First-principles data

O interstitial near the HfO2–Ge(001) interface, 0.5 Å into the Ge from interface 1, the upper (001) face of Ge against HfO2, bonded to 2 Ge at charge +2, bonded to 1 Ge + 1 Hf at charge -2 by HSE06 (remark: one site in one model; one charge is only metastable; includes a wider rearrangement of the stack; the defect moves or rebonds away from this site; not converged with the cell's size; its depth differs with its charge; this method missed its lab check) → trap energy ET − EV for the 0/-1 transition, referenced to the Ge valence band 1.70 eV, trap level depth Ec − Et for the 0/-1 transition, relative to Ec of germanium -1.04 eV, Et − Ev (0/-1), a-HfO2 3.58 eV, CTL (0/-1) depth below the a-HfO2 CBM 1.97 eV, trap energy ET − EV for the 0/-2 transition, referenced to the Ge valence band 0.98 eV, trap level depth Ec − Et for the 0/-2 transition, relative to Ec of germanium -0.31 eV
Ge dangling bond (backed by two O and one Ge) with P in place of the Ge near the interface of GeO2 on Ge(001) (model 2), d_int = 1.2 Å (in a-GeO2, from interface #1) by HISS (remark: one site in one model; a metastable level in HSE06; the defect moves or rebonds away from this site; its depth differs with its charge; the same calculation in HSE06 missed its lab check) → trap energy ET − EV for the +2/+1 transition, referenced to the Ge valence band 0.53 eV